First-principles data

When the PtCuSb (110) surface in F-43m (12.9 Å film) is calculated with r²SCAN+SOC, the electron work function is 4.82 eV.

When the Cu<sub>2</sub>Pd<sub>6</sub>Ge (001) surface in C2/m (15.4 Å film) is calculated with optB86b-vdW, the electron work function is 4.69 eV.

When the Sn<sub>2</sub>Ga<sub>3</sub>PtCa<sub>3</sub> (10-10) surface in P-62m (6.2 Å film) is calculated with r²SCAN+SOC, the electron work function is 3.57 eV.

When the MnMg<sub>3</sub>O<sub>4</sub> (100) surface in I4/mmm (8.5 Å film) is calculated with PBEsol (remark: not the ground state; doubtful), the electron work function is 2.19 eV.

We ran HSE12s on a 2D sheet of Mo<sub>3</sub>NbS<sub>8</sub> in Cm (2 layers) and found that its electron work function is 6.24 eV.

We ran PBEsol on the (10-10) surface of BaMgAu2 in R-3m (8.1 Å film) and found that its electron work function is 3.23 eV.

We ran HSE12 on the GaInTe (11-20) surface in P3m1 (10.4 Å film) (remark: doubtful: this k-mesh is coarse for a metal) and found that its electron work function is 3.85 eV.

We ran HSE06 on the (100) surface of Pt3Cu4 in I4/mmm (4.1 Å film) (remark: doubtful) and found that its electron work function is 4.86 eV.